Computed values

formula; system; functional; remark; result
ferroelectric orthorhombic hafnium oxide; Al dopant on a Hf site; HSE06; -; "nearest-neighbour Al–O distance, charge state +1 1.82 Å; displacement of Al from the lattice site in charge state +1 0.44 Å; nearest-neighbour Al–O distance, charge state -1 1.90 Å; displacement of Al from the lattice site in charge state -1 0.26 Å"
gas-phase reaction TeH(NiPr2) → TeH(NHiPr) + propene; -; transition-state theory on r²SCAN-D4//PBE0-D3(BJ); not checked against measurements; "log10 of the high-pressure-limit unimolecular rate constant k∞ in s⁻¹ at 200 °C -12.6; log10 of the high-pressure-limit unimolecular rate constant k∞ in s⁻¹ at 300 °C -8.0; log10 of the high-pressure-limit unimolecular rate constant k∞ in s⁻¹ at 400 °C -4.7"